{"formula": "Ni4InSn2Sb", "sg": "I4/mmm, tetragonal", "xc": "r2SCAN+rVV10", "calculated bandgap [eV]": 0.00}
{"formula": "Ag2CuNTe4", "sg": "P-42c", "xc": "HSE", "calculated bandgap [eV]": 0.00}
{"formula": "Si5S6", "sg": "C2/m, monoclinic", "case": "+0.8% axial strain in the [100] direction", "xc": "AM05", "calculated bandgap [eV]": 0.00}
{"formula": "Ta4VW", "sg": "C2/m, monoclinic", "xc": "GGA-PBEsol", "calculated bandgap [eV]": 0.00}
{"formula": "C16H8Br8GaS4Se8", "sg": "C2/c", "case": "+0.5% uniaxial strain along [001]", "xc": "HISS", "calculated bandgap [eV]": 0.00}
{"formula": "InB3N2P2", "sg": "Pmm2, orthorhombic", "case": "ε_biax = +3% in the (010) plane, all other strains zero", "xc": "rev-vdW-DF2", "remark": "doubtful: the gap is so narrow that the bands may be crossed or inverted", "calculated bandgap [eV]": 0.09}
{"formula": "LuSc3In2F14", "sg": "Imm2", "xc": "N12-SX", "calculated bandgap [eV]": 5.08}
{"formula": "SnTeSe", "sg": "P-3m1, trigonal", "xc": "DFT-LDA", "calculated bandgap [eV]": 0.00}
{"formula": "Na2La2NCl5", "sg": "I4/mmm", "xc": "HSE06+D3(BJ)", "calculated bandgap [eV]": 0.54}
{"formula": "SnPt4S7Se3", "sg": "P3m1, trigonal", "case": "external pressure of 6 GPa", "xc": "OFR2", "calculated bandgap [eV]": 0.00}
{"formula": "CoCuBi", "sg": "F-43m", "xc": "WC", "calculated bandgap [eV]": 0.00}
{"formula": "Mg7Bi2", "sg": "P-31m, trigonal", "case": "at the lattice parameters of In7Bi2", "xc": "GGA-PBEsol", "calculated bandgap [eV]": 0.00}
{"formula": "thiourea (thiocarbamide)", "sg": "Pnma, orthorhombic", "xc": "DD-r2SCANH", "calculated bandgap [eV]": 6.25}
{"formula": "CrAl", "sg": "Fd-3m", "case": "+3% biaxial strain in the (110) plane, other dimensions held", "xc": "GGA-PBEsol", "calculated bandgap [eV]": 0.48}
{"formula": "Mg2AgAlS4", "sg": "Fmm2, orthorhombic", "xc": "SCAN0", "calculated bandgap [eV]": 4.57}
{"formula": "MgHg3S4", "sg": "R3m, rhombohedral", "case": "ε_biax = +2.4% in the (0001) plane, all other strains zero", "xc": "MS0", "calculated bandgap [eV]": 0.20}